## Th3P4-type Zr3N4, compare: structure
PBEsol against the same structure results
PBEsol energy relative to the lower-energy structure in its trial report: 3 meV atom⁻¹